- NbW₂S₅Se (space group Cm): MS2 average DOS within approximately ±0.2 eV of the Fermi level 0.347 states/eV per atom